DFT results

* dhcp La (P6₃/mmc, hexagonal): revTPSS density of states within about 0.2 eV of the Fermi level 1.555 states/eV per atom
* AuSn2Sb2 (Aea2): RPBE (remark: doubtful) density of states within about 0.2 eV of the Fermi level 0.491 states/eV per atom
* monoclinic Ni₃Sn₂Sb₂ (C2/m, monoclinic), ε_biax = -2% in the (100) plane: DFT-PBEsol density of states within about 0.2 eV of the Fermi level 0.423 states/eV per atom, energy relative to the unstrained cell 8.115 meV/atom, mean in-plane stress, positive in tension -3.625 GPa
* VSn₂S₆, nanosheet, under an in-plane biaxial strain of +2%: MS2 (remark: doubtful) density of states within about 0.2 eV of the Fermi level 0.332 states/eV per atom
* trigonal CdGePCl (P3m1, trigonal), lattice parameters set to CdSnPCl values: optB88-vdW density of states within about 0.2 eV of the Fermi level 0.282 states/eV per atom
* tetragonal Ca₂Pb₃Ga₃ (P-4m2, tetragonal): DFT-PBEsol density of states within about 0.2 eV of the Fermi level 0.418 states/eV per atom
* tetragonal NiSe (P4₂/mmc, tetragonal), uniaxial ε_[001] = +3%, ε_⊥ = 0: DFT-r2SCAN (remark: doubtful: the average over energy may be far from the value at the Fermi level itself, and can even change the other way) density of states within about 0.2 eV of the Fermi level 0.622 states/eV per atom
* fluorite-type NiSi₂: DFT-PBEsol density of states within about 0.2 eV of the Fermi level 0.297 states/eV per atom, mean Fermi velocity 6.581 10⁵ m/s
* orthorhombic Fe₂Co₃Ni₃ (Pmmm, orthorhombic), ε_biax = +1.5% in the (001) plane: DFT-PBE density of states within about 0.2 eV of the Fermi level 0.826 states/eV per atom, spin polarisation near the Fermi level -61.71 %, largest spin moment on one atom 2.753 μB, energy relative to the unstrained cell 3.855 meV/atom, mean in-plane stress, positive in tension 3.640 GPa
* tetragonal Fe₄RhCo₃ (P4/mmm, tetragonal): optB86b-vdW density of states within about 0.2 eV of the Fermi level 0.873 states/eV per atom, spin polarisation near the Fermi level -64.26 %, largest spin moment on one atom 2.781 μB
* orthorhombic ordered Mg₀.₅Cd₀.₅SnS₂ (Cmmm, orthorhombic): PW91 density of states within about 0.2 eV of the Fermi level 0.142 states/eV per atom
* tetragonal CoIrAl₂ (P4/mmm, tetragonal): DFT-PBEsol density of states within about 0.2 eV of the Fermi level 0.327 states/eV per atom, spin polarisation near the Fermi level 13.11 %, largest spin moment on one atom 0.214 μB, Drude plasma energy (mean over directions) 3.896 eV, Drude plasma energy (in the basal plane) 4.026 eV, Drude plasma energy (along c) 3.621 eV
* PbSc2SnO6 (P4/mmm): DFT-PBE density of states within about 0.2 eV of the Fermi level 0.709 states/eV per atom
* tetragonal TaTiIr₂ (P4/mmm, tetragonal): DFT-PBE density of states within about 0.2 eV of the Fermi level 0.637 states/eV per atom
* La2NiGaSb4 (P-4m2): DFT-r2SCAN density of states within about 0.2 eV of the Fermi level 0.356 states/eV per atom
* Zr2NbCN2 (Imm2): WC density of states within about 0.2 eV of the Fermi level 0.331 states/eV per atom